{"formula": "LaLuSc2O6", "sg": "R3", "xc": "RPBE", "calculated band gap [eV]": 4.00}
{"formula": "LuNbO4", "sg": "P2_1, no. 4", "xc": "DFT-PBEsol", "calculated band gap [eV]": 2.68}
{"formula": "ordered Sn0.375Ge0.375Si0.25", "sg": "P3m1, no. 156", "xc": "PBEsol+SOC", "calculated band gap [eV]": 0.00}
{"formula": "ordered TaSi0.75Ge0.25", "sg": "Cmmm, no. 65", "xc": "LAK", "calculated band gap [eV]": 0.00}
{"formula": "HfSnSi2O8", "sg": "P3, no. 143", "xc": "DFT-r2SCAN", "calculated band gap [eV]": 3.94}
{"formula": "Cu4InGa3O8", "sg": "P-3m1", "xc": "PBE+U", "calculated band gap [eV]": 0.85}
{"formula": "ordered Zr0.25Ti0.75Si", "sg": "Pm, no. 6", "case": "-1% axial strain in the [010] direction", "xc": "DFT-PBE", "calculated band gap [eV]": 0.00}
{"formula": "hexagonal GaN", "xc": "HSE03", "calculated band gap [eV]": 2.74, "measured": "band gap 3.4 eV (hexagonal)"}
{"formula": "TiS", "sg": "R-3m", "xc": "PW91", "calculated band gap [eV]": 0.00}
{"formula": "La2PbTiO6", "sg": "R-3, no. 148", "xc": "DFT-PBE", "calculated band gap [eV]": 2.22}
{"formula": "HfZrS2Se2", "case": "freestanding sheet, strained +1% along both in-plane axes", "xc": "HSE06@PBE", "calculated band gap [eV]": 1.71}
{"formula": "Cd8S3Te5", "sg": "P3m1", "case": "+2% uniaxial strain along [0001]", "xc": "DFT (LDA)", "calculated band gap [eV]": 0.00}
{"formula": "AgCu3Ni2Sn2", "sg": "Amm2, no. 38", "case": "+3% biaxial strain parallel to (010)", "xc": "DFT (LDA)", "calculated band gap [eV]": 0.00}
{"formula": "BaSrZrTiO6", "sg": "Pmm2, no. 25", "xc": "DFT-HSE06", "calculated band gap [eV]": 3.98}
{"formula": "YTaO4", "sg": "P-4m2, no. 115", "case": "under 4.5 GPa pressure", "xc": "DFT-PBEsol", "calculated band gap [eV]": 2.29, "measured": "YTaO4 (phase not stated) at ambient pressure: optical gap 5.1 eV (absorbance spectrum)"}
{"formula": "BaTe2", "sg": "I4/mcm, no. 140", "xc": "DFT-PBE", "calculated band gap [eV]": 0.33}
{"formula": "MgCdHF3", "sg": "Cmcm, no. 63", "case": "+0.5% biaxial strain parallel to (001)", "xc": "HSE06+D3(BJ)", "calculated band gap [eV]": 6.01}
{"formula": "ordered Mo0.75W0.25S2", "sg": "Imm2, no. 44", "xc": "rev-vdW-DF2", "calculated band gap [eV]": 0.87}
{"formula": "Sb2Te3", "case": "freestanding sheet", "xc": "DFT-HSE06", "calculated band gap [eV]": 1.00}
{"formula": "ZnWO4", "case": "freestanding sheet, strained +2% along both in-plane axes", "xc": "DFT-HSE06", "calculated band gap [eV]": 4.92}
{"formula": "Cr3NiAs4", "sg": "P-3m1, no. 164", "xc": "DFT (LDA)", "calculated band gap [eV]": 0.00}
{"formula": "LuPO4", "sg": "I41/amd", "case": "on the lattice of LaPO4", "xc": "PBE0+D3(BJ)-ATM", "calculated band gap [eV]": 6.96}
{"formula": "Be5Zn", "sg": "P6/mmm, no. 191", "case": "constrained to the Be5Sc lattice", "xc": "DFT-r2SCAN", "calculated band gap [eV]": 0.00}
{"formula": "ordered ZrS1.5Se0.5", "case": "freestanding sheet", "xc": "DFT-r2SCAN", "calculated band gap [eV]": 1.23}
{"formula": "AlN", "sg": "P6_3/mmc, no. 194", "xc": "GW (G0W0@PBE)", "calculated band gap [eV]": 6.25, "measured": "AlN (P63mc): band gap 6.02 eV (298 K, direct)"}
{"formula": "ordered In0.4Ga0.6As", "sg": "R3m, no. 160", "case": "-1% biaxial strain parallel to (0001)", "xc": "DFT-PBE", "calculated band gap [eV]": 0.00, "measured": "In0.4Ga0.6As (alloy, F-43m): band gap 0.9 eV (polycrystal, direct, n-type, extrapolated to 0 K, optical absorption)"}
{"formula": "ordered Hf0.5Zr0.5S2", "case": "freestanding sheet, uniaxial strain of +3.6% parallel to the shortest primitive vector, no Poisson relaxation", "xc": "DFT-r2SCAN", "calculated band gap [eV]": 1.66}
{"formula": "Cu2PbTiSe4", "sg": "I-4, no. 82", "xc": "DFT (LDA)", "calculated band gap [eV]": 0.40}
{"formula": "Ba2TiSnO6", "sg": "P4/mmm", "xc": "LDA (VWN)", "calculated band gap [eV]": 1.80}
{"formula": "Fe3Al", "sg": "Fm-3m", "case": "at 12 GPa", "xc": "LAK", "calculated band gap [eV]": 0.00, "measured": "Fe3Al (Fm-3m) at ambient pressure: band gap 0 eV (metallic, no gap)"}
{"formula": "W2Ti2SeTe7", "sg": "P3m1, no. 156", "xc": "rev-vdW-DF2", "calculated band gap [eV]": 0.00}
{"formula": "K3NaTe2O6", "sg": "P-3, no. 147", "case": "-2.4% biaxial strain parallel to (0001)", "xc": "PBE+D3(BJ)", "calculated band gap [eV]": 3.45}